Simulation summary

Crystal & Symmetry & Method & Remark & Highest phonon wavenumber at q = 0 (without LO–TO splitting) [cm^-1] \\
\hline
TaVSi$_2$ & P$\bar{6}$m2, no. 187 & MACE-MPA-0 (machine-learned potential) & without LO-TO splitting & 469 \\